Calculated properties

w-aluminum nitride, zirconium-for-aluminum substitution, charge 0, spin 1/2, about Cs symmetry, nucleus: Al with 4 N at 1.85 to 1.90 Å, 3.2 Å from the atom with the most spin, mean of 2 alike by PBEsol on HSE06 geometries (remark: the isotropic part lacks core polarization) -> isotropic ²⁷Al hyperfine coupling a 19.1 MHz, axial ²⁷Al hyperfine coupling b (A∥ = a + 2b) 1.29 MHz
alpha-aluminum oxide, calcium–zirconium complex (Ca_{Al}–Zr_{Al}), charge +1, spin 1/2, about C1 symmetry, nucleus: Al with 6 O at 1.80 to 2.01 Å, 1.97 Å from the atom with the most spin by PBEsol on HSE06 geometries (remark: the isotropic part lacks core polarization) -> isotropic ²⁷Al hyperfine coupling a -12.6 MHz, axial ²⁷Al hyperfine coupling b (A∥ = a + 2b) -0.57 MHz